Simulation summary

[RPBE on rescaled r²SCAN geometries (VASP)] silver (Fm-3m, cubic), As substituting for Ag at the (111) coherent twin boundary (remark: not checked against measurements): segregation energy at the site closest to the fault plane (negative = bound) = -0.013 eV